First-principles data

[DFT (r2SCAN)] 2H-CuO2Sc (P6_3/mmc, no. 194): modulus of rigidity = 49 GPa, Young's modulus (Y) = 133 GPa
[DFT (r2SCAN)] Al4C2SeS (P3m1): modulus of rigidity = 27 GPa, Young's modulus (Y) = 66 GPa
[DFT (r2SCAN)] D019 Ir3Mo: modulus of rigidity = 205 GPa, Young's modulus (Y) = 518 GPa
[r²SCAN+rVV10] GeHf3O8 (I-42m, no. 121): modulus of rigidity = 61 GPa, Young's modulus (Y) = 167 GPa
[DFT (r2SCAN)] B5Ca3La3O15 (P6_3mc, no. 186): modulus of rigidity = 61 GPa, Young's modulus (Y) = 156 GPa
[DFT (r2SCAN)] CsCeSiSe4 (P212121): modulus of rigidity = 11 GPa, Young's modulus (Y) = 27 GPa
[r²SCAN+rVV10] K3Cu3P2 (potassium copper phosphide) (R-3m, no. 166): modulus of rigidity = 15 GPa, Young's modulus (Y) = 39 GPa
[DFT (r2SCAN)] Mg-Hf-Ir compound Mg3HfIr4 (P4/mmm, no. 123): modulus of rigidity = 91 GPa, Young's modulus (Y) = 234 GPa